DFT results

## LiAlI4 (space group I-4), -0.5% biaxial strain in the (100) plane
GGA-PBEsol results
elastic strain energy: 0.078 meV per atom
mean in-plane normal stress in the tension-positive convention: -0.066 GPa